DFT results

DFT (r2SCAN) gives Cd on In's site next to N on P's site in zinc-blende InP [F-43m] (charge -1, C3v symmetry) a mean N–In distance over 3 neighbors of the defect N atom in a 64-site cell with one k-point of 2.208 angstrom and a net integrated spin magnetization of 0 μB.